Computed values

| Crystal | System | Theory | Remark | Result |
|---|---|---|---|---|
| amorphous In-Zn mixed oxide with a molar In-to-Zn ratio of 1:2 | Zn atom (bonded to 5 O; 3.14 Å from the defect) at an O vacancy (charge 0; the missing O was bonded to 2 In and 2 Zn; nearest metals Zn at 1.5 Å, Zn at 1.6 Å, In at 2.3 Å, In at 2.6 Å and Zn at 2.9 Å) | LAK on r2SCAN geometries | such values missed their lab check; a learned potential made the glass | quadrupole coupling C_Q of ⁶⁷Zn 14.3 MHz |
| amorphous Ga-Zn mixed oxide with a molar Ga-to-Zn ratio of 1:1 | Zn atom (bonded to 5 O; to 4 O without the defect; 3.85 Å from the defect) at interstitial H (charge -1; as a hydroxyl; nearest metals Ga at 2.4 Å, Ga at 2.6 Å, Zn at 2.7 Å, Ga at 2.8 Å and Ga at 2.8 Å) | DFT (r2SCAN) | such values missed their lab check; a learned potential made the glass; metals trap two of the electrons | quadrupole coupling C_Q of ⁶⁷Zn 28.3 MHz; field-gradient asymmetry η 0.45 |
| amorphous In-Zn oxide (In:Zn = 1:5) | Zn atom (bonded to 4 O; 3.22 Å from the defect) at an O vacancy holding one H (charge -1; as H on metal; the missing O was bonded to 1 In and 3 Zn; nearest metals Zn at 1.8 Å, Zn at 2.0 Å, Zn at 2.2 Å, In at 2.7 Å and Zn at 3.0 Å) | DFT (r2SCAN) | such values missed their lab check; a learned potential made the glass; it may ionize in a larger cell; metals trap two of the electrons, and in HSE06 such forms are almost never as stable as charge +1; includes a lasting rearrangement of the glass | quadrupole coupling C_Q of ⁶⁷Zn 18.3 MHz; field-gradient asymmetry η 0.28 |
| amorphous In-Ga-Zn oxide (In:Ga:Zn = 1:1:2) | Zn atom (bonded to 4 O; 3.62 Å from the defect) at an O vacancy (charge +2; the missing O was bonded to 2 Ga and 1 Zn; nearest metals Zn at 2.6 Å, Ga at 2.9 Å, Ga at 3.0 Å, Zn at 3.1 Å and Zn at 3.2 Å) | LAK on r2SCAN geometries | such values missed their lab check; a learned potential made the glass; includes a lasting rearrangement of the glass | quadrupole coupling C_Q of ⁶⁷Zn -8.8 MHz |
| amorphous Ga-Zn mixed oxide with a molar Ga-to-Zn ratio of 2:1 | Zn atom (bonded to 4 O at 1.92 to 2.09 Å), defect-free, quenched sample 3 | DFT (r2SCAN) | such values missed their lab check; a learned potential made the glass | quadrupole coupling C_Q of ⁶⁷Zn -15.1 MHz; field-gradient asymmetry η 0.53 |
| amorphous In-Zn mixed oxide with a molar In-to-Zn ratio of 2:1 | Zn atom (bonded to 4 O; 3.89 Å from the defect) at an O vacancy with one H 3.3 Å away (charge -1; as H on metal; the missing O was bonded to 3 In and 1 Zn; the metals nearest to the vacant site are In at 1.8 Å, In at 1.9 Å, In at 2.0 Å, In at 3.4 Å and In at 3.5 Å) | DFT (r2SCAN) | such values missed their lab check; a learned potential made the glass; metals trap two of the electrons, and in HSE06 such forms are almost never as stable as charge +1 | quadrupole coupling C_Q of ⁶⁷Zn -20.9 MHz; field-gradient asymmetry η 0.46 |
| amorphous Ga-Zn mixed oxide with a molar Ga-to-Zn ratio of 1:5 | Zn atom (bonded to 4 O at 1.92 to 2.01 Å), defect-free, quenched sample 4 | HSE06 on r2SCAN geometries | such values missed their lab check; a learned potential made the glass; the sign means little, as η is near 1 | quadrupole coupling C_Q of ⁶⁷Zn -12.3 MHz |
| a-In–Ga–Zn–O with cation ratio In:Ga:Zn = 5:1:3 | Zn atom (bonded to 4 O; 2.27 Å from the defect) at an O vacancy holding two H (charge +2; as one H on metal and a hydroxyl; the missing O was bonded to 2 In, 1 Ga and 1 Zn; nearest metals In at 2.2 Å, Zn at 2.2 Å, In at 2.3 Å, Ga at 2.3 Å and In at 3.4 Å) | DFT (r2SCAN) | such values missed their lab check; a learned potential made the glass | quadrupole coupling C_Q of ⁶⁷Zn -22.0 MHz; field-gradient asymmetry η 0.57 |
| amorphous Ga-Zn mixed oxide with a molar Ga-to-Zn ratio of 1:2 | Zn atom (with a share of the trapped electrons; neighbours O at 2.00, 2.13 and 2.19 Å; nearest metal Ga at 2.70 Å; 1.56 Å from the defect) at an O vacancy (charge 0; the missing O was bonded to 1 Ga and 2 Zn; nearest metals Zn at 1.6 Å, Zn at 1.6 Å, Ga at 1.6 Å, Zn at 3.3 Å and Zn at 3.4 Å) | DFT (r2SCAN) | such values missed their lab check; a learned potential made the glass | quadrupole coupling C_Q of ⁶⁷Zn -22.2 MHz; field-gradient asymmetry η 0.17 |
| amorphous In-Zn mixed oxide with a molar In-to-Zn ratio of 1:3 | Zn atom (bonded to 4 O; 2.83 Å from the defect) at an O vacancy (charge 0; the missing O was bonded to 2 In and 1 Zn; nearest metals In at 2.0 Å, In at 2.1 Å, Zn at 2.6 Å, Zn at 2.8 Å and Zn at 3.4 Å) | HSE06 on r2SCAN geometries | such values missed their lab check; a learned potential made the glass; it may ionize in a larger cell | quadrupole coupling C_Q of ⁶⁷Zn 44.6 MHz |
| amorphous In-Ga-Zn oxide (In:Ga:Zn = 2:1:2) | Zn atom (bonded to 4 O; 3.19 Å from the defect) at an O vacancy (charge +2; the missing O was bonded to 1 In, 1 Ga and 2 Zn; nearest metals Ga at 2.1 Å, Zn at 2.4 Å, In at 2.6 Å, Zn at 2.8 Å and In at 3.1 Å) | DFT (r2SCAN) | such values missed their lab check; a learned potential made the glass; includes a lasting rearrangement of the glass; the sign means little, as η is near 1 | quadrupole coupling C_Q of ⁶⁷Zn -20.8 MHz; field-gradient asymmetry η 0.93 |
| amorphous Ga-Zn mixed oxide with a molar Ga-to-Zn ratio of 5:1 | Zn atom (bonded to 4 O; 2.49 Å from the defect) at an O vacancy holding two H (charge +2; as one H on metal and a hydroxyl; the missing O was bonded to 2 Ga and 1 Zn; nearest metals Ga at 1.8 Å, Ga at 2.1 Å, Zn at 2.5 Å, Ga at 2.9 Å and Ga at 3.1 Å) | LAK on r2SCAN geometries | such values missed their lab check; a learned potential made the glass | quadrupole coupling C_Q of ⁶⁷Zn 41.9 MHz |